Simulation summary

1. PrAsO3 (space group P21/c), (101) surface: band alignment in G0W0 (on r²SCAN's bands) (remark: 4f levels left out) IP (G0W0, most stable surface) 7.49 eV, electron affinity χ of the lowest-energy surface from G_0W_0 2.35 eV
2. Ca16Al24Cr3TaO64 (space group I-4): r2SCAN highest magnetic moment on any atom 0.07 μB, net magnetization 0.01 T, magnitude of the spin polarisation P at the Fermi energy 64 %, energy change from FM to the most stable non-FM ordering 24 meV per magnetic atom